compound & space group & method & remark & result \\
\hline
Cs2SrCdCl6 & Fm-3m & PBEsol+D3 & doubtful & hole eff. mass (directional harmonic avg.) 1.721 m_0 \\
Al3P2As & Imm2 & r2SCAN+D3(BJ) & - & hole eff. mass (directional harmonic avg.) 0.363 m_0 \\
ScIn3GaN5 & R3m & r2SCAN meta-GGA & - & hole eff. mass (directional harmonic avg.) 0.566 m_0 \\
CaMg3Bi2N6 & P1 & HLE17 & doubtful & hole eff. mass (directional harmonic avg.) 3.213 m_0 \\
InGaS$_{3}$ & P2$_{1}$/m & MVS & doubtful & hole eff. mass (directional harmonic avg.) 1.620 m_0 \\
BeAlGaTe$_{3}$Se & P1 & DFT (PBEsol) & - & hole eff. mass (directional harmonic avg.) 0.273 m_0; VRH shear modulus G 25.57 GPa; Hill-averaged Young's modulus 63.30 GPa; highest zone-center phonon frequency of the computed cell 472.6 cm^-1; mixing energy relative to BeAl$_{2}$Te$_{3}$Se and BeGa$_{2}$Te$_{3}$Se in the P1 structure 1.951 meV/atom; polycrystalline Poisson's ratio ν (Hill average) 0.238 \\
Zn$_{5}$S$_{4}$Se & R3m & r2SCAN+rVV10 & - & hole eff. mass (directional harmonic avg.) 0.426 m_0 \\
Ca$_{2}$RuH$_{6}$ & Fm$\bar{3}$m & DFT (PBEsol) & doubtful & hole eff. mass (directional harmonic avg.) 8.372 m_0 \\
PN$_{2}$Br$_{5}$ & P1 & rVV10 & doubtful & hole eff. mass (directional harmonic avg.) 3.106 m_0 \\
Mg2CdZnSe4 & P-42m & MGGAC & - & hole eff. mass (directional harmonic avg.) 0.504 m_0 \\
In$_{7}$As$_{2}$P$_{5}$ & R3m & r2SCAN+D3(BJ)-ATM & - & hole eff. mass (directional harmonic avg.) 0.147 m_0 \\
AgCuCdSiS$_{4}$ & I$\bar{4}$ & mBJ & doubtful & hole eff. mass (directional harmonic avg.) 0.973 m_0 \\